## NiC<sub>4</sub>N<sub>2</sub>H<sub>8</sub>O<sub>4</sub> (space group C2/m, no. 12), sheet, 2 layers
PBEsol+DMFT results
largest paramagnetic-state d-shell local moment at long times: 1.854 μB
largest instantaneous d-shell magnetic moment: 1.895 μB

## NbCo<sub>5</sub> (space group Cmmm, no. 65)
PBEsol results
lowest q = 0 optical phonon frequency ν<sub>opt</sub> (minus sign if imaginary): 150.3 cm⁻¹

## Zr<sub>6</sub>CN (space group P-31c, no. 163), neutral N self-interstitial (N<sub>i</sub>), 32-atom cell, from the pure elements
r2SCAN+SOC results
ΔE<sub>f</sub>: -3.8 eV

## Co<sub>6</sub>BSi<sub>2</sub> (space group P-62m, no. 189)
PBEsol results
density of states N(E) averaged over approximately E<sub>F</sub> ± 0.4 eV: 1.065 states/eV per atom
spin polarisation of the electronic states near the Fermi level: -40.55 %
highest spin moment of any atom: 0.924 μB

## Hf<sub>3</sub>Ru<sub>4</sub>Al (space group R-3m, no. 166), neutral Ru monovacancy (V<sub>Ru</sub>) (14-fold site), 32-atom cell
PBEsol results
density of states N(E) averaged over approximately E<sub>F</sub> ± 0.4 eV: 0.429 states/eV per atom

## Rb2VF2Br4 (space group I4/mmm)
PBEsol+DMFT results
largest paramagnetic-state d-shell local moment at long times: 1.088 μB
largest instantaneous d-shell magnetic moment: 1.628 μB

## Nb4CoAs (space group P4/mcc), neutral As-on-Nb antisite, 24-atom cell
vdW-DF-cx results
density of states N(E) averaged over approximately E<sub>F</sub> ± 0.4 eV: 0.828 states/eV per atom

## (101) La<sub>5</sub>Cu<sub>4</sub>Zn surface (space group P4/mmm, no. 123), 10.6 Å film
PBEsol results
surface energy: 1.1 J m-2

## (11-20) ordered Ga<sub>0.5</sub>Al<sub>0.5</sub>P surface (space group R-3m, no. 166), 3.8 Å film
r2SCAN+rVV10 results
valence band maximum below the vacuum level: 5.3 eV

## (110) NbMnRuIr surface (space group F-43m, no. 216), 6.5 Å film
PBEsol+DMFT results
largest paramagnetic-state d-shell local moment at long times: 3.957 μB
largest instantaneous d-shell magnetic moment: 4.060 μB

## Li<sub>2</sub>TaO<sub>3</sub> (space group C2/m, no. 12), neutral O monovacancy (V<sub>O</sub>) (site 1 of 2), 36-atom cell
WC results
calculated largest gap near E<sub>F</sub>: 2.312 eV
calculated ε(lowest unoccupied) − ε(highest occupied): 0.315 eV

## (010) BaPdO<sub>3</sub> surface (space group C2/m, no. 12), 5.6 Å film
HSE06 results
valence band maximum below the vacuum level: 5.7 eV

## (110) Ba<sub>5</sub>Sr<sub>4</sub>Mg surface (space group P4/mmm, no. 123), 12.3 Å film
HISS results
remark: doubtful
density of states N(E) averaged over approximately E<sub>F</sub> ± 0.2 eV: 1.141 states/eV per atom

## CrRh2 (space group Cmcm), (001) surface, 10.5 Å film
r2SCAN results
surface energy: 2.5 J m-2

## Sr<sub>3</sub>Cu<sub>9</sub>Al<sub>2</sub> (space group C2/m, no. 12)
PBEsol results
density of states N(E) averaged over approximately E<sub>F</sub> ± 0.4 eV: 0.446 states/eV per atom

## Sr2CaGa2Ge2 (space group Immm), (010) surface, 9.2 Å film
PBEsol results
density of states N(E) averaged over approximately E<sub>F</sub> ± 0.2 eV: 0.559 states/eV per atom